Calculated properties

optB88-vdW gives a two-dimensional structure of WVS4 (space group C2/m, No. 12) (1 layer thick) a density of electronic states g(E) within roughly 0.2 eV on either side of the Fermi level of 0.524 states/eV per atom.